Calculated properties

ZnSiO3 [R32] / DFT (PBEsol) (remark: doubtful) / c-axis κ_lat at room temperature 7.771 W/m-K
tetragonal Cd3SSe2 [I-4m2] / DFT (r2SCAN) (remark: doubtful) / c-axis κ_lat at room temperature 6.641 W/m-K
tetragonal BeAg2SnTe4 [I-42m] / DFT (r2SCAN) (remark: doubtful: two programs disagree under PBEsol) / c-axis κ_lat at room temperature 1.630 W/m-K
trigonal Al4P2AsSb [P3m1] / DFT (r2SCAN) (remark: doubtful) / c-axis κ_lat at room temperature 21.60 W/m-K
rhombohedral Mg2HgZnSe4 [R3m] / DFT (PBEsol) (remark: doubtful: two programs disagree under PBEsol) / c-axis κ_lat at room temperature 0.835 W/m-K
rhombohedral Sc4In2GaN7 [R3m] / DFT (PBEsol) (remark: doubtful) / c-axis κ_lat at room temperature 4.679 W/m-K
tetragonal CsMg4As3 [P4/mmm] / DFT (r2SCAN) (remark: doubtful: two programs disagree under PBEsol) / c-axis κ_lat at room temperature 0.819 W/m-K
CuAu-ordered GaAlN2 [P-4m2] / DFT (PBEsol) (remark: doubtful) / c-axis κ_lat at room temperature 106.9 W/m-K